Computed values

| Compound | Symmetry | Functional | Remark | Formation energy [eV atom⁻¹] |
|---|---|---|---|---|
| HfSn₂SiO₈ | Cmmm | DFT-LDA | doubtful: it includes the strain energy of another functional's geometry | -2.7 |
| Zr₂CAs | P6₃/mmc | rev-vdW-DF2 | - | -1.1 |
| Ta3Ge2Si4 | C222 | rev-vdW-DF2 | doubtful: it includes the strain energy of another functional's geometry | -0.3 |
| InSc₃LaN₅ | Imm2 | optB88-vdW | doubtful: it includes the strain energy of another functional's geometry | -1.5 |
| InMg₇ | Fm-3m | DFT-LDA | - | 0.0 |
| Al₂AgO₃Cl | Cm | SevenNet-0 (machine-learned potential) | - | -2.1 |
| Ga₂SbN₂As | P3m1 | r2SCAN+D3(BJ) | - | 0.1 |
| PtNi₃N | Pm-3m | TPSS | - | 0.0 |
| AlNbZrC | P-6m2 | HSE | doubtful: it includes the strain energy of another functional's geometry | -0.7 |
| Au₂CaAs₂ | I4/mmm | MACE-MPA-0 (machine-learned potential) | doubtful: it relaxed to a cell whose proportions differ from the given one's by over 8% | -0.4 |
| WMo₃O₆ | R3 | GGA-PBEsol | - | -1.8 |
| ZnHg3TeSe3 | Cm | PET-OMat-S (machine-learned potential) | - | -0.3 |
| Al₂V₂Zr | P4/mbm | r2SCAN+SOC | - | -0.2 |
| Sn₅Si₇ | Cm | DFT-LDA | doubtful: it includes the strain energy of another functional's geometry | 0.2 |
| InAu₂Pd | P4/mmm | GGA-PBEsol | - | -0.3 |
| CdZn3SnO6 | R3m | GGA-PBEsol | - | -1.3 |
| SrGeAs₂O₈ | C2/m | GGA-PBEsol | - | -1.8 |
| PdNb₂C | R-3m | HSE | - | -0.6 |
| NiCo₂YB | P4/mmm | HSE | doubtful: a missing or small moment may come from starting with too little spin, or none | -0.2 |
| CuPdTa | P-6m2 | GGA-PBEsol | - | -0.2 |
| IrW₃ | Pm-3n | r²SCAN | - | 0.0 |
| Ba₂AlTaO₆ (barium aluminum tantalate) | Fm-3m | r²SCAN | - | -3.3 |
| Ag₂Ti | P6/mmm | HSE | doubtful: it includes the strain energy of another functional's geometry | 0.2 |
| HfAlScMgN₄ | P2/m | RPA@r2SCAN | - | -1.6 |
| Sn₂Ir₂Ag | P-3m1 | r2SCAN+SOC | - | 0.0 |
| Ba3Mg2Cu2As4 | P-3m1 | GGA-PBEsol | - | -0.8 |
| HgLi₂Cl₃I | P1 | PET-OMat-S (machine-learned potential) | - | -1.3 |
| PbCdF₆ | R-3 | HSE | doubtful: it includes the strain energy of another functional's geometry | -2.1 |
| Al₂GaNiAg₂Ti₃ | Amm2 | SevenNet-0 (machine-learned potential) | doubtful: it relaxed to a cell whose proportions differ from the given one's by over 8% | -0.3 |
| MgTl2Cl4 | C2/m | PET-OMat-S (machine-learned potential) | - | -1.5 |
| WTi₂ | P-3m1 | RPA@r2SCAN | - | 0.0 |
| IrB₂ (iridium diboride) | Pmmn | GGA-PBEsol | - | -0.1 |